OFR2 predicts that VMnGaC (P63mc) (remark: doubtful: it includes the strain energy of another functional's geometry) has an E_form of -0.39 eV per atom.
PBEsol gives MnMoRh2 (P4/mmm) (remark: not the ground state) an E_form of -0.11 eV per atom.